Calculated properties

ordered Al0.5In1.5O3 [R3], neutral Al_In center (site 2 of 3), periodic cell with 40 atoms by GGA-PBE -> average outward movement of the atoms coordinating the defect site -0.176 Å, largest host-atom relaxation distance 0.239 Å
AgO [P21/c], (001) surface, 10.7 Å film by PBE+D3(BJ) -> ionization potential (IP) 5.78 eV
(100)-oriented tetragonal HfO2 surface, 8.9 Å thick layer by GGA-PBE -> specific surface energy 1.64 J m-2
NbNi2Al [Fm-3m], (110) surface, 8.4 Å film by GGA-PBEsol -> DOS within ~0.2 eV of E_F 0.799 states/eV per atom
(110)-oriented SrCaPCl surface [P4/mmm], 15.2 Å thick layer by revPBE+D3(BJ) -> theoretical E_gap 0.96 eV
ordered Mg0.5Cd0.25Hg0.25Te [Pm], neutral Te_Hg center, periodic cell with 32 atoms by MS2 -> theoretical largest spacing between adjacent energy levels near the Fermi level 0.906 eV, theoretical gap between the highest occupied and lowest unoccupied levels 0.906 eV
VCrBr3Cl3, sheet by MACE-MPA-0 (machine-learned potential) (remark: doubtful: the cell and its end members may not have kept one structure) -> enthalpy of mixing from the two-dimensional end members VCrCl6 and VCrBr6 of the same structure type 0.714 meV atom⁻¹
HfSbCl [P3m1], two-dimensional crystal, 3L by DFT-LDA -> theoretical E_gap 0.00 eV
(001)-oriented InCl surface [Cmcm], 15.8 Å thick layer by HSE06@PBE -> theoretical min. direct gap 2.292 eV
3C-GaP by PBE0@PBE -> theoretical E_gap 2.96 eV; vs experimental value: band gap = 2.25 eV (p-type)
(001)-oriented ordered Ge0.5Si0.5O2 surface [P21/c], 7.0 Å thick layer by GGA-PBEsol -> ionization potential (IP) 7.18 eV
MnP-type PdGe [Pnma], Al substituting for Ge, 1 in 16 by GGA-PBEsol -> lattice parameter a 5.750 Å, b-axis lattice constant 3.521 Å, cell parameter along the c axis 6.236 Å, mean dopant-site bond length (CN = 8) 2.644 Å, change in average atomic volume -0.286 %